First-principles data

We ran GGA-PBEsol on ZnZr5 (#189) and found that its bulk modulus K is 98 GPa.
When SnZr2AsTe2 (#115) is calculated with rVV10, the bulk modulus K is 80 GPa.
We ran PET-OMAD-S (machine-learned potential) on Al3GaP2As2 (Pmm2) and found that its bulk modulus K is 74 GPa.
When VLiNaKS4 (#82) is calculated with GGA-PBEsol, the bulk modulus K is 26 GPa.
When La2AsS (#123) is calculated with GGA-PBEsol, the bulk modulus K is 80 GPa.
We ran SevenNet-l3i5 (machine-learned potential) on CuYOSe (#129) and found that its bulk modulus K is 86 GPa.
When Ca4N2HI (#166) is calculated with PET-MAD-S 1.6+D3(BJ) (machine-learned potential), the bulk modulus K is 53 GPa.
When NiRh2InC (#123) is calculated with GGA-PBEsol, the bulk modulus K is 232 GPa.